[PBE+U+D3(BJ)] InCuO (indium copper oxide) [Cmme]: density of states within about 0.4 eV of the Fermi level = 0.130 states/eV per atom
[r2SCAN] SrHfSe3 (strontium hafnium selenide) [P4mm]: mean electron mass = 0.25 m_e
[PBE] Cs2AuSbCl6 [P4/mmm] (remark: doubtful: the k-mesh, or the interpolation on it, may be too coarse): density of states at the Fermi level = 0.180 states/eV per atom
[HSE06@PBE] F4IRb5 [P4/mmm], at a pressure of 1.5 GPa: theoretical smallest direct gap = 4.250 eV
[PBE] B11 ZrAg [P4/nmm] (remark: doubtful: it includes the strain energy of another functional's geometry): energy of formation = -0.11 eV/atom
[PBE] AgH3Mg2O [P4/mmm]: density of states within about 0.2 eV of the Fermi level = 0.074 states/eV per atom
[LDA] 15R-zinc sulfide [R3m]: energy relative to the P63mc structure = 0.43 meV/atom
[PBE] In3AlP2Sb2 [R3m] (remark: doubtful: it includes the strain energy of another functional's geometry): energy of formation = -0.12 eV/atom